DFT results

Formula & Space group & Case & Method & Remark & log₁₀ K_pair at 100 °C (dilute-limit equilibrium ratio of pair concentration to the product of isolated-solute concentrations, all per host atom) & log₁₀ K_pair at 400 °C (dilute-limit equilibrium ratio of pair concentration to the product of isolated-solute concentrations, all per host atom) \\
\hline
nickel monoaluminide & Pm-3m, No. 221 & carbon-oxygen complex with each atom occupying its own nickel vacancy in an off-centre position, CsCl type structure, 108-site supercell & RPBE on rescaled r²SCAN geometries & not checked against measurements; the lone C has another site of nearly the same energy; may include binding to the vacancies beside the guests; the two sharing one site, which wasn't tried, may be lower; only an order of magnitude, with no vibrational entropy & 16.0 & 8.6 \\